At the GGA-PBEsol level, BeCdO2 in I-42d (remark: without LO-TO splitting) shows an ω_max(Γ) of 694 1/cm.